Formula & Space group & Case & Theory & Remark & Result \\
\hline
V3Al & Pm-3n & - & TASK & - & density of states within about 0.4 eV of the Fermi level 1.001 states/eV per atom; spin polarisation near the Fermi level -27.69 %; largest spin moment on one atom 0.573 μB \\
monoclinic CFeGaMn$_2$ & P2/m & - & N12 & doubtful: the result may owe much to the strain of another method's geometry & density of states within about 0.4 eV of the Fermi level 0.979 states/eV per atom; spin polarisation near the Fermi level -33.93 %; largest spin moment on one atom 2.091 μB \\
LaNiGe & P4/nmm & neutral Ge vacancy, 24-atom cell & PBEsol & - & density of states within about 0.4 eV of the Fermi level 0.887 states/eV per atom \\
hexagonal AlCTaTi & P-6m2 & neutral interstitial neon atom, 32-atom cell & PBEsol & - & density of states within about 0.4 eV of the Fermi level 0.329 states/eV per atom \\
monoclinic Hf$_3$S$_8$Te$_2$Zr$_2$ & Cm & - & vdW-DF-C09 & - & density of states within about 0.4 eV of the Fermi level 0.165 states/eV per atom \\
cubic CuNi$_4$Sc & F-43m & neutral scandium vacancy, 24-atom cell & HSE12 & - & density of states within about 0.4 eV of the Fermi level 0.541 states/eV per atom \\
Ta2Nb4C3N3 & P-3m1 & neutral C interstitial, 48-atom cell & PBEsol & - & density of states within about 0.4 eV of the Fermi level 0.329 states/eV per atom \\
trigonal MoS$_8$Ta$_2$W & P3m1 & sulfur-site selenium (site 6 of 8), 1 in 32 & optB88-vdW & - & density of states within about 0.4 eV of the Fermi level 0.333 states/eV per atom \\
hexagonal InPdTi & P6$_3$/mmc & - & optB88-vdW & - & density of states within about 0.4 eV of the Fermi level 0.770 states/eV per atom \\
orthorhombic Al$_3$Cu$_2$Ir$_2$Ni & Cmm2 & nickel-site platinum, 1 in 4 & HSE06 & - & density of states within about 0.4 eV of the Fermi level 0.315 states/eV per atom \\
Au2Ga2Sn & P63/mmc & - & r2SCAN & - & density of states within about 0.4 eV of the Fermi level 0.294 states/eV per atom \\
trigonal AlAs$_2$In$_2$P & P-3m1 & neutral interstitial phosphorus, 24-atom cell & r2SCAN & - & density of states within about 0.4 eV of the Fermi level 0.228 states/eV per atom \\
CdI2-type PdTe$_2$ & - & - & HSE06 & - & density of states within about 0.4 eV of the Fermi level 0.394 states/eV per atom \\
rhombohedral Hf$_5$N$_6$Ti & R32 & hafnium-site sodium (site 1 of 2), 1 in 20 & PBEsol & - & density of states within about 0.4 eV of the Fermi level 0.265 states/eV per atom \\
orthorhombic CaO$_4$Ti$_2$ & Cmcm & titanium-site lithium, 1 in 12 & rev-vdW-DF2 & - & density of states within about 0.4 eV of the Fermi level 0.362 states/eV per atom \\
hexagonal N$_2$SiSnTi$_4$ & P-6m2 & - & r2SCAN-L & - & density of states within about 0.4 eV of the Fermi level 0.588 states/eV per atom \\
LuRhSn & P31m & Cu substituting for Rh (next to 6 Lu and 3 Sn), 1 in 9 & HSE06 & - & density of states within about 0.4 eV of the Fermi level 0.345 states/eV per atom \\
tetragonal InScYZn & P4$_2$/mmc & - & HISS & - & density of states within about 0.4 eV of the Fermi level 0.492 states/eV per atom; shear modulus (Hill average) 40.40 GPa; Young's modulus (Hill average) 101.6 GPa; elastic constant C11 143.8 GPa; elastic constant C12 8.19 GPa; elastic constant C13 58.56 GPa \\
cubic AsCr$_3$ & Pm-3n & - & PBEsol & - & density of states within about 0.4 eV of the Fermi level 0.870 states/eV per atom \\
orthorhombic Ge$_4$Nb$_3$Ti$_3$ & Amm2 & - & r2SCAN & - & density of states within about 0.4 eV of the Fermi level 0.404 states/eV per atom \\
monoclinic C$_3$HfTi$_5$ & C2/m & neutral carbon vacancy (site 1 of 4), 36-atom cell & r2SCAN+D3(BJ)-ATM & - & density of states within about 0.4 eV of the Fermi level 0.651 states/eV per atom \\
hexagonal In$_2$MgP$_2$ & P6$_3$/mmc & phosphorus-site silicon, 1 in 16 & SG4 & - & density of states within about 0.4 eV of the Fermi level 0.143 states/eV per atom \\
rhombohedral C$_4$Mo$_3$NbTi$_4$ & R3m & neutral titanium-on-molybdenum antisite defect, 24-atom cell & r2SCAN & - & density of states within about 0.4 eV of the Fermi level 0.730 states/eV per atom \\
tetragonal CaRu$_4$Sn$_6$ & I-42m & tin-site bismuth (site 1 of 2), 1 in 18 & vdW-DF3-opt1 & - & density of states within about 0.4 eV of the Fermi level 0.623 states/eV per atom \\